DD-PBE0 on HSE06 geometries gives a defect pair of a substitutional Au impurity and a substitutional Ga impurity in Si (charge -1, spin 1/2, about Cs symmetry, nucleus: Au with 3 Si at 2.36 to 2.39 Å and 1 Ga at 2.65 Å, part of the defect, 2.39 Å from the atom with the most spin) (remark: transition-metal guests' couplings missed their lab check; the orbital term is left out, and may be large) an isotropic HFCC of gold-197 of -29.4 MHz and a ¹⁹⁷Au anisotropic hyperfine coupling b (A<sub>∥</sub> = a + 2b) of 17.9 MHz.